Computed values

| Compound | Symmetry | Theory | Result |
|---|---|---|---|
| Pd4Te | Fdd2 | DFT (r2SCAN) | N_4d(E_F) of Pd in states/(eV·Pd atom) 0.54; N_5s(E_F) of Te in states/(eV·Te atom) 0.087; N_5p(E_F) of Te in states/(eV·Te atom) 0.63 |
| CaFeCuC | P4/nmm | DFT (r2SCAN) | N_3d(E_F) of Ca in states/(eV·Ca atom) 0.25; N_3d(E_F) of Fe in states/(eV·Fe atom) 1.18; N_3d(E_F) of Cu in states/(eV·Cu atom) 0.036; N_2p(E_F) of C in states/(eV·C atom) 0.23 |
| ZrRu3B | Pm-3m | DFT (r2SCAN) | N_4d(E_F) of Zr in states/(eV·Zr atom) 0.12; N_4d(E_F) of Ru in states/(eV·Ru atom) 0.55; N_2p(E_F) of B in states/(eV·B atom) 0.12 |
| Fr2RaZn3F12 | R-3m | DFT (r2SCAN) | N_6d(E_F) of Ra in states/(eV·Ra atom) 0.008; N_3d(E_F) of Zn in states/(eV·Zn atom) 0.40; N_2p(E_F) of F in states/(eV·F atom) 0.23 |
| Ca6RhAu5 | Immm | DFT (r2SCAN) | N_3d(E_F) of Ca in states/(eV·Ca atom) 0.60; N_4d(E_F) of Rh in states/(eV·Rh atom) 0.31; N_5d(E_F) of Au in states/(eV·Au atom) 0.038 |
| Ti2Te3 | R-3 | r²SCAN+rVV10 | N_3d(E_F) of Ti in states/(eV·Ti atom) 1.04; N_5s(E_F) of Te in states/(eV·Te atom) 0.004; N_5p(E_F) of Te in states/(eV·Te atom) 0.086 |
| MgZr2C | R-3m | DFT (r2SCAN) | N_4d(E_F) of Zr in states/(eV·Zr atom) 0.49; N_2p(E_F) of C in states/(eV·C atom) 0.079 |
| IrIn3F | Cmmm | r²SCAN+rVV10 | N_5d(E_F) of Ir in states/(eV·Ir atom) 0.18; N_5s(E_F) of In in states/(eV·In atom) 0.036; N_5p(E_F) of In in states/(eV·In atom) 0.35; N_2p(E_F) of F in states/(eV·F atom) 0.043 |
| MgRh2Si2 | I4/mmm | DFT (r2SCAN) | N_4d(E_F) of Rh in states/(eV·Rh atom) 0.36; N_3p(E_F) of Si in states/(eV·Si atom) 0.28 |
| La2Pd5Au5 | Pmmm | DFT (r2SCAN) | N_5d(E_F) of La in states/(eV·La atom) 0.47; N_4f(E_F) of La in states/(eV·La atom) 0.058; N_4d(E_F) of Pd in states/(eV·Pd atom) 0.12; N_5d(E_F) of Au in states/(eV·Au atom) 0.069 |
| La2Fe2Si2C | C2/m | DFT (r2SCAN) | N_5d(E_F) of La in states/(eV·La atom) 0.24; N_4f(E_F) of La in states/(eV·La atom) 0.035; N_3d(E_F) of Fe in states/(eV·Fe atom) 0.35; N_3p(E_F) of Si in states/(eV·Si atom) 0.10; N_2p(E_F) of C in states/(eV·C atom) 0.046 |
| Co2NiGe2 | Pmma | DFT (r2SCAN) | N_3d(E_F) of Co in states/(eV·Co atom) 0.69; N_3d(E_F) of Ni in states/(eV·Ni atom) 0.45; N_4s(E_F) of Ge in states/(eV·Ge atom) 0.021; N_4p(E_F) of Ge in states/(eV·Ge atom) 0.17 |
| Sc6NiPt5 | Cmmm | DFT (r2SCAN) | N_3d(E_F) of Sc in states/(eV·Sc atom) 0.50; N_3d(E_F) of Ni in states/(eV·Ni atom) 0.63; N_5d(E_F) of Pt in states/(eV·Pt atom) 0.23 |
| MgWB4 | Immm | DFT (r2SCAN) | N_5d(E_F) of W in states/(eV·W atom) 0.73; N_2p(E_F) of B in states/(eV·B atom) 0.087 |
| CaCoNiB2 | I-4m2 | DFT (r2SCAN) | N_3d(E_F) of Ca in states/(eV·Ca atom) 0.27; N_3d(E_F) of Co in states/(eV·Co atom) 0.51; N_3d(E_F) of Ni in states/(eV·Ni atom) 0.19; N_2p(E_F) of B in states/(eV·B atom) 0.25 |
| SrIr2Al10 | Cmcm | DFT (r2SCAN) | N_4d(E_F) of Sr in states/(eV·Sr atom) 0.16; N_5d(E_F) of Ir in states/(eV·Ir atom) 0.15; N_3p(E_F) of Al in states/(eV·Al atom) 0.098 |
| Ti6NbGa5 | Immm | DFT (r2SCAN) | N_3d(E_F) of Ti in states/(eV·Ti atom) 1.10; N_4d(E_F) of Nb in states/(eV·Nb atom) 0.24; N_4s(E_F) of Ga in states/(eV·Ga atom) 0.010; N_4p(E_F) of Ga in states/(eV·Ga atom) 0.15 |
| CaHfNi2 | P4/mmm | DFT (r2SCAN) | N_3d(E_F) of Ca in states/(eV·Ca atom) 0.39; N_5d(E_F) of Hf in states/(eV·Hf atom) 0.70; N_3d(E_F) of Ni in states/(eV·Ni atom) 0.38 |
| SrLaTe2 | R-3m | r²SCAN+rVV10 | N_4d(E_F) of Sr in states/(eV·Sr atom) 0.34; N_5d(E_F) of La in states/(eV·La atom) 1.20; N_4f(E_F) of La in states/(eV·La atom) 0.19; N_5s(E_F) of Te in states/(eV·Te atom) 0.003; N_5p(E_F) of Te in states/(eV·Te atom) 0.068 |
| Ba2Ga | I4/mmm | r²SCAN+rVV10 | N_5d(E_F) of Ba in states/(eV·Ba atom) 0.52; N_4s(E_F) of Ga in states/(eV·Ga atom) 0.045; N_4p(E_F) of Ga in states/(eV·Ga atom) 0.59 |
| Mg2Co3Sb | R-3m | DFT (r2SCAN) | N_3d(E_F) of Co in states/(eV·Co atom) 0.59; N_5s(E_F) of Sb in states/(eV·Sb atom) 0.019; N_5p(E_F) of Sb in states/(eV·Sb atom) 0.26 |
| MgHfIn | P63/mmc | DFT (r2SCAN) | N_5d(E_F) of Hf in states/(eV·Hf atom) 0.73; N_5s(E_F) of In in states/(eV·In atom) 0.005; N_5p(E_F) of In in states/(eV·In atom) 0.082 |
| Zr4TiAl3 | Pmma | DFT (r2SCAN) | N_4d(E_F) of Zr in states/(eV·Zr atom) 0.71; N_3d(E_F) of Ti in states/(eV·Ti atom) 0.56; N_3p(E_F) of Al in states/(eV·Al atom) 0.22 |
| LuNiSi2 | Cmcm | DFT (r2SCAN) | N_5d(E_F) of Lu in states/(eV·Lu atom) 0.45; N_4f(E_F) of Lu in states/(eV·Lu atom) 0.003; N_3d(E_F) of Ni in states/(eV·Ni atom) 0.29; N_3p(E_F) of Si in states/(eV·Si atom) 0.18 |